## ordered ZnBeSe1.5S0.5 in C2
a search for surface states (r²SCAN) results
remark: may differ on a face or cut of like energy
calculated extent of unoccupied surface states into the band gap: 0.13 eV
calculated in-gap extent of occupied surface states above the bulk VBM: 0.00 eV
calculated combined extension of occupied and unoccupied surface states into the gap: 0.13 eV

## rock-salt ZnO in Fm-3m
a search for surface states (r²SCAN) results
calculated extent of unoccupied surface states into the band gap: 0.06 eV
calculated in-gap extent of occupied surface states above the bulk VBM: 0.07 eV
calculated combined extension of occupied and unoccupied surface states into the gap: 0.14 eV

## AgHg2BS4 in Pmn21
a search for surface states (r²SCAN) results
remark: may differ on a face or cut of like energy
calculated extent of unoccupied surface states into the band gap: 0.00 eV
calculated in-gap extent of occupied surface states above the bulk VBM: 0.00 eV
calculated combined extension of occupied and unoccupied surface states into the gap: 0.00 eV

## Al4Ge3O12 in C2/c
a search for surface states (r²SCAN) results
remark: may differ on a face or cut of like energy
calculated extent of unoccupied surface states into the band gap: 0.13 eV
calculated in-gap extent of occupied surface states above the bulk VBM: 0.03 eV
calculated combined extension of occupied and unoccupied surface states into the gap: 0.17 eV

## SrCa2Pb4S7 in P1
a search for surface states (r²SCAN+rVV10) results
remark: may differ on a face or cut of like energy
calculated extent of unoccupied surface states into the band gap: 0.00 eV
calculated in-gap extent of occupied surface states above the bulk VBM: 0.00 eV
calculated combined extension of occupied and unoccupied surface states into the gap: 0.00 eV

## Cu2HgSiTe3Se in Cm
a search for surface states (r²SCAN+rVV10) results
remark: may differ on a face or cut of like energy; a learned potential puts a cut that couldn't be used 0.07 J/m² lower; a narrow gap among heavy atoms, without spin-orbit coupling
calculated extent of unoccupied surface states into the band gap: 0.00 eV
calculated in-gap extent of occupied surface states above the bulk VBM: 0.00 eV
calculated combined extension of occupied and unoccupied surface states into the gap: 0.00 eV

## BaMg3Ga2Ge2O10Cl2 in P-1
a search for surface states (r²SCAN) results
remark: may differ on a face or cut of like energy
calculated extent of unoccupied surface states into the band gap: 0.00 eV
calculated in-gap extent of occupied surface states above the bulk VBM: 0.46 eV
calculated combined extension of occupied and unoccupied surface states into the gap: 0.46 eV

## TmAgSe2 in P-421m
a search for surface states (r²SCAN) results
remark: may differ on a face or cut of like energy; 4f levels left out
calculated extent of unoccupied surface states into the band gap: 0.00 eV
calculated in-gap extent of occupied surface states above the bulk VBM: 0.00 eV
calculated combined extension of occupied and unoccupied surface states into the gap: 0.00 eV

## ordered In0.25Al0.75P in P-43m
a search for surface states (r²SCAN) results
calculated extent of unoccupied surface states into the band gap: 0.46 eV
calculated in-gap extent of occupied surface states above the bulk VBM: 0.02 eV
calculated combined extension of occupied and unoccupied surface states into the gap: 0.48 eV

## Ag4HgGe2S7 in Cc
a search for surface states (r²SCAN) results
remark: a learned potential puts a cut that couldn't be used 0.13 J/m² lower
calculated extent of unoccupied surface states into the band gap: 0.00 eV